DFT results

| Formula | Case | Method | Remark | Result |
|---|---|---|---|---|
| reaction Hdmpd* → dmpd* + H* on Ru(10-11) | Hdmpd: 2,4-dimethyl-1,3-pentadiene, dmpd: 2,4-dimethylpentadienyl | rev-vdW-DF2 | this method missed its lab check | activation barrier from the adsorbed reactant 0.38 eV; energy of the transition state relative to the gas-phase reactant -2.38 eV |
| Co(CO)2(NO)* → Co(CO)(NO)* + CO* on Al/Co-terminated CoAl(110) | - | rev-vdW-DF2 | this method missed its lab check | activation barrier from the adsorbed reactant 0.30 eV |
| CH3CH_ads → CH2CH_ads + H_ads on aluminum-terminated theta-phase CuAl2(001) | - | rev-vdW-DF2 | this method missed its lab check | activation barrier from the adsorbed reactant 1.40 eV |
| decomposition of surface-bound H2 to 2 surface-bound hydrogen atoms on Rh(111) already carrying 7.9 H per nm² | surface cell area 1.01 nm² | r2SCAN+rVV10//rev-vdW-DF2 | the same calculation in rev-vdW-DF2 missed its lab check on clean surfaces' barriers; the slab's lower magnetic state isn't used | activation barrier from the adsorbed reactant 0.00 eV; reverse activation barrier from the separately adsorbed products 0.56 eV; energy of the transition state relative to the gas-phase reactant -0.57 eV; energy of the transition state less that on the clean surface, both relative to the gas 0.07 eV |
| the reaction CH3C(O)CHC(CH2)O* → CH3C(O)CHCCH2* + O* on Si-terminated IrSi(011) (axes b < a < c) | - | optB88-vdW//rev-vdW-DF2 | the same calculation in rev-vdW-DF2 missed its lab check | activation barrier from the adsorbed reactant 1.22 eV |
| N2H4* → NH2NH* + H* on ethylbenzene-precovered Mo(110) (1.7 molecules/nm²) | 1.75 nm² cell, PhEt: ethylbenzene | RPBE//rev-vdW-DF2 | the search may have missed a lower arrangement of the layer | activation barrier from the adsorbed reactant 0.41 eV; reverse activation barrier from the separately adsorbed products 1.72 eV |
| CF2O* dissociation to CF2* + O* at the (0001) surface of cobalt | - | r2SCAN+rVV10//rev-vdW-DF2 | the same calculation in rev-vdW-DF2 missed its lab check | activation barrier from the adsorbed reactant 0.53 eV; energy of the transition state relative to the gas-phase reactant -0.08 eV |
| Zn(C2H5)Cl* dissociation to Zn(C2H5)* + Cl* at the (111) surface of iridium | - | optB88-vdW//rev-vdW-DF2 | the same calculation in rev-vdW-DF2 missed its lab check; a bond is so stretched that an adsorbate may be little more than its pieces | activation barrier from the adsorbed reactant 0.06 eV |
| the reaction Co(CH2CHCH2)* → Co* + CH2CHCH2* on Si-terminated CoSi2(111) precovered with 16.1 Si per nm² | 1.12 nm² cell | optB88-vdW//rev-vdW-DF2 | the same calculation in rev-vdW-DF2 missed its lab check on clean surfaces' barriers | activation barrier from the adsorbed reactant 0.89 eV; reverse activation barrier from the separately adsorbed products 0.55 eV; energy of the transition state less that on the clean surface, both relative to the gas 0.49 eV |
| PF2(ads) → PF(ads) + F(ads) on NiSi(010) (Ni/Si termination, b < a < c) | - | r2SCAN+rVV10//rev-vdW-DF2 | the same calculation in rev-vdW-DF2 missed its lab check | activation barrier from the adsorbed reactant 0.19 eV |
| dissociation of adsorbed Ti(NH3)Cl2 into adsorbed Ti(NH3)Cl and Cl on the N/Ti-terminated TiN(100) surface | - | rev-vdW-DF2 | this method missed its lab check; the top lies below the separated reactants or products | activation barrier from the adsorbed reactant 1.11 eV |
| OH* dissociation to H* and O* on the Si-terminated Mo3Si(110) surface | - | r2SCAN+rVV10//rev-vdW-DF2 | the same calculation in rev-vdW-DF2 missed its lab check | activation barrier from the adsorbed reactant 1.11 eV |
| dissociation of adsorbed CHOH into adsorbed COH and H on the Al/Sc-terminated Al3Sc(111) surface | - | rev-vdW-DF2 | this method missed its lab check | activation barrier from the adsorbed reactant 1.34 eV |
| Al(N(CH3)2)3Cl* → Al(N(CH3)2)2Cl* + N(CH3)2* on the Al-terminated Al3Ti(110) surface | - | RPBE//rev-vdW-DF2 | - | activation barrier from the adsorbed reactant 0.44 eV |
| reaction CNH2* → NH2* + C* on Si-terminated hexagonal MoSi2(10-11) | - | rev-vdW-DF2 | this method missed its lab check | activation barrier from the adsorbed reactant 1.32 eV |
| reaction Rh(acac)3* → Rh(CH3C(O)CC(CH3)O)(acac)2* + H* on Al/Rh-terminated RhAl(110) | acac: acetylacetonate | rev-vdW-DF2 | this method missed its lab check | activation barrier from the adsorbed reactant 0.85 eV; energy of the transition state relative to the gas-phase reactant -0.23 eV |
| decomposition of adsorbed Ta(CH3C(CH2)CH3)(CH3)3Cl into adsorbed Ta(CH3)3Cl and adsorbed CH3C(CH2)CH3 on the Al-terminated (110) surface of Al3Ta | - | optB88-vdW//rev-vdW-DF2 | the same calculation in rev-vdW-DF2 missed its lab check | activation barrier from the adsorbed reactant 0.29 eV |
| the reaction Ni(CH3N(CH3)CH2C(CH3)O)(dmap)* → Ni(dmap)* + CH3N(CH3)CH2C(CH3)O* on Si-terminated NiSi2(111) | dmap: 1-dimethylamino-2-propoxide | optB88-vdW//rev-vdW-DF2 | the same calculation in rev-vdW-DF2 missed its lab check | activation barrier from the adsorbed reactant 0.39 eV |
| the reaction CH2CO* → CH2C* + O* on Ni(111) | - | optB88-vdW//rev-vdW-DF2 | the same calculation in rev-vdW-DF2 missed its lab check | activation barrier from the adsorbed reactant 1.00 eV; energy of the transition state relative to the gas-phase reactant -0.33 eV |
| the reaction SiHN(C(CH3)(NCH(CH3)2))(CH(CH3)2)* → SiN(C(CH3)(NCH(CH3)2))(CH(CH3)2)* + H* on Cu(111) | - | RPBE//rev-vdW-DF2 | - | activation barrier from the adsorbed reactant 0.31 eV |
| H atom transfer from adsorbed Ti(CH3)2 to the Si-terminated C54-TiSi2(111) surface, leaving Ti(CH2)(CH3)* | - | r2SCAN+rVV10//rev-vdW-DF2 | the same calculation in rev-vdW-DF2 missed its lab check | activation barrier from the adsorbed reactant 1.02 eV |
| the reaction CH3I* → CH3* + I* on Si-terminated TaSi2(10-12) | - | RPBE//rev-vdW-DF2 | - | activation barrier from the adsorbed reactant 0.77 eV; energy of the transition state relative to the gas-phase reactant 0.78 eV |
| CH3C(CH2)NC(CH3)NC(CH2)CH2* dissociation to CH2C(CH2)NC(CH3)NC(CH2)CH2* + H* on Ni-terminated δ-Ni2Si(100) (cell axes ordered b < a < c) | - | RPBE//rev-vdW-DF2 | - | activation barrier from the adsorbed reactant 0.87 eV |
| elementary step SiClF2* + * → SiClF* + F* on NbSi2(10-12) with Si termination | - | optB88-vdW//rev-vdW-DF2 | the same calculation in rev-vdW-DF2 missed its lab check | activation barrier from the adsorbed reactant 0.27 eV |
| elementary step *SiI3N(C(CH3)(NCH(CH3)2))(CH(CH3)2) → *SiI2N(C(CH3)(NCH(CH3)2))(CH(CH3)2) + *I on the Co/Si termination of CoSi(100) | - | rev-vdW-DF2 | this method missed its lab check; an adsorbate has partly split; a lower, chelated state may have been missed; only an estimate, as no saddle converged | activation barrier from the adsorbed reactant 0.11 eV |
| surface reaction [Al(N(CH3)2)F]_ad → [Al(N(CH3)2)]_ad + F_ad on γ-TiAl(110) terminated by Al | - | RPBE//rev-vdW-DF2 | - | activation barrier from the adsorbed reactant 1.00 eV |
| splitting of CH3NCH* into CH3N* and CH* on the RuAl(100) surface with aluminum as the outermost layer | - | optB88-vdW//rev-vdW-DF2 | the same calculation in rev-vdW-DF2 missed its lab check | activation barrier from the adsorbed reactant 1.42 eV |
| reaction Pt(acac)2* → Pt(acac)* + acac* on Si-terminated PtSi(011) (axes b < a < c) | acac: acetylacetonate | RPBE//rev-vdW-DF2 | DFT didn't follow the whole path | activation barrier from the adsorbed reactant 0.82 eV; energy of the transition state relative to the gas-phase reactant 0.41 eV |